DFT results

compound  symmetry  case  theory  remark  result  experiment
Nb5 W3  P4/mmm  -  r2SCAN, from the optical spectrum  -  ħω_p (Drude) 7.19 eV  -
Mo1 Nb1 W1  Fmm2  -  DFT-r2SCAN  -  crystallographic density Dx 12.58 g/cm3; energy above the convex hull of competing phases 47 meV/atom; cohesive energy per atom 6.73 eV/atom; Fermi-level density of states 0.48 per eV per atom  -
Ag1 Se4 Sn3  Cmmm  -  r2SCAN+rVV10  -  crystallographic density Dx 6.55 g/cm3; energy above the convex hull of competing phases 37 meV/atom; cohesive energy per atom 3.43 eV/atom; Fermi-level density of states 0.41 per eV per atom  -
Ca2 In3 Pd4  C2/m  -  DFT-r2SCAN  -  crystallographic density Dx 7.23 g/cm3; energy above the convex hull of competing phases 63 meV/atom; cohesive energy per atom 3.76 eV/atom; Fermi-level density of states 0.45 per eV per atom  -
ZnSe2  P-421m  -  r2SCAN+rVV10  -  magnetic moment 0.00 Bohr magnetons per atom  -
Ag2 Hg1 S4 Si1  Pna2_1  (1 0 0)-oriented surface  DFT-r2SCAN  -  surface energy γ 0.19 J m-2  -
Ge1 La4 Te3  Cmmm  (0 1 0)-oriented surface  r2SCAN+rVV10  -  surface energy γ 0.67 J m-2  -
Bi1 Fe1 Mg2 O6  R3  temperature: 300  DFT-HSE06  without scattering by spins  κL along the highest-κL direction (BTE, HSE06, 300 K) 8.79 W/(m K); orientation-averaged phonon thermal conductivity at 300 K excluding phonon-isotope scattering (BTE with the HSE06 hybrid functional) 8.15 W/(m K); BTE-calculated a-axis lattice thermal conductivity κL at T = 300 K at the HSE06 level 7.79 W/(m K); phononic thermal conductivity κph parallel to the crystallographic b axis at 300 K from the BTE at the HSE06 level 7.79 W/(m K); phonon thermal conductivity along c at 300 K from Boltzmann transport calculations with the HSE06 hybrid functional 8.79 W/(m K)  -
C3 Ga2 Hf5  R-3m  -  DFT-r2SCAN  -  K0 161 GPa  -
Ga1 P1 S1 Zn1  Pmn2_1  -  DFT-r2SCAN  -  K0 82 GPa  -
Al9 Ni2 Sr1  P6/mmm  -  DFT-r2SCAN  -  spectral bandwidth of optical hyperbolicity 0.00 eV; metric chroma (C*) 2; CIELAB lightness 85; a* (CIE 1976 L*a*b*) -2; yellowness (b*) 1; smallest eigenvalue of the plasma frequency tensor 3.90 eV  -
molybdenum dinitride  P-6m2  -  DFT-r2SCAN  -  calculated smallest valence-to-conduction band separation at the same k-point 1.30 eV  -
Mg1 Ni2 Sn2  P-3m1  (11-20)-oriented surface, nonmagnetic calculation  DFT-r2SCAN  -  surface energy γ 0.90 J m-2  -
L21 Co2MnGe  -  -  OFR2  -  magnetic moment 1.25 Bohr magnetons per atom  saturation moment per atom 1.21 μB (L2_1)
Cd1 Mg2 Te3  Cc  (0 1 0)-oriented surface  DFT-r2SCAN  -  surface energy γ 0.33 J m-2  -
Ga1 La3 Te2  Fddd  temperature: 300, mass of: Ga, mass: 300.0  Boltzmann equation in r2SCAN, with Ga's mass set to 300  -  mean fractional linewidth ⟨Γ/ω⟩ at T = 300 K from the phonon BTE (r2SCAN, one element assigned a different mass) 0.61 %; share of κ_lat due to interband phonon tunnelling at 300 K (r2SCAN, Boltzmann equation, mass substitution on one element) 5.07 %; four-phonon contribution to the total scattering rate of heat-carrying phonons at 300 K with one element's mass modified (BTE, r2SCAN) 7.5 %; phonon MFP at 50% κL accumulation at 300 K from the r2SCAN BTE with the atomic mass of one element modified 64.5 nm  -